Simulation summary

With PBEsol, we obtain for BeMnS₂ (No. 122) a directional harmonic mean hole mass ⟨1/mh*⟩⁻¹ of 1.357 mₑ, a maximum atom-resolved spin moment of 3.920 Bohr magnetons and a median of the optical transition energies of 4.967 eV. Calculations on 3R-MoSe2 (R3m) (-1% uniaxial strain along [0001]) with rev-vdW-DF2 yield a directional harmonic mean hole mass ⟨1/mh*⟩⁻¹ of 0.922 mₑ, a strain energy of 0.385 meV/atom and a stress along the uniaxial loading direction (positive for tension) of -0.469 GPa. Measurements on MoSe2 (phase not stated) find a hole mass of 0.75 m_e (monolayer, spin-resolved, heavier of two spin-split valence bands). With LDA, we obtain for ordered GeSe₀.₅Te₀.₅ (No. 8) (remark: doubtful: the gap is so narrow that the bands may be inverted) a directional harmonic mean hole mass ⟨1/mh*⟩⁻¹ of 0.227 mₑ. Calculations on ordered Mg₀.₅Zn₀.₅O (No. 12) (pressurized to 4 GPa) with PBEsol yield a directional harmonic mean hole mass ⟨1/mh*⟩⁻¹ of 1.022 mₑ. With r²SCAN, we obtain for hexagonal tungstia (No. 191) ([1-100]–[0001] shear strain: +2.25%) (remark: doubtful) a directional harmonic mean hole mass ⟨1/mh*⟩⁻¹ of 1.838 mₑ. With PBEsol, we obtain for Ga5P2As2Sb (C2) a directional harmonic mean hole mass ⟨1/mh*⟩⁻¹ of 0.126 mₑ, a G_Hill of 43.92 GPa, an isotropic Young's modulus in the Voigt–Reuss–Hill (VRH) scheme of 109.2 GPa, a ν (Hill average) of 0.243 and an estimated Vickers hardness (empirical correlation) of 6.631 GPa. With BEEF-vdW, we obtain for KGaPbS₄ (No. 82) a directional harmonic mean hole mass ⟨1/mh*⟩⁻¹ of 1.548 mₑ. Calculations on Ag2HgSiSTe3 (Cm) with TASK yield a directional harmonic mean hole mass ⟨1/mh*⟩⁻¹ of 0.267 mₑ. Calculations on In4Ga2Te3Se3 (P3m1) (at 4 GPa) with rev-vdW-DF2 (remark: doubtful: the gap is so narrow that the bands may be inverted) yield a directional harmonic mean hole mass ⟨1/mh*⟩⁻¹ of 0.181 mₑ. With PBEsol, we obtain for CsGeBiI₆ (No. 163) a directional harmonic mean hole mass ⟨1/mh*⟩⁻¹ of 5.107 mₑ, a G_Hill of 3.15 GPa, an isotropic Young's modulus in the Voigt–Reuss–Hill (VRH) scheme of 8.50 GPa, an ω_max(Γ) of the simulation cell of 161.9 cm⁻¹, an energy relative to the ordered P312 structure of 0.026 meV/atom and a ν (Hill average) of 0.349. Calculations on carbon diselenide (No. 136) with PBEsol+D3 (remark: doubtful: it relaxed to a cell whose proportions differ from the given one's by over 8%) yield a directional harmonic mean hole mass ⟨1/mh*⟩⁻¹ of 1.002 mₑ. Calculations on vacancy-ordered double perovskite cesium hexabromotellurate(IV) (-0.75% uniaxial strain parallel to [001]) with HSE06 (remark: doubtful) yield a directional harmonic mean hole mass ⟨1/mh*⟩⁻¹ of 1.963 mₑ.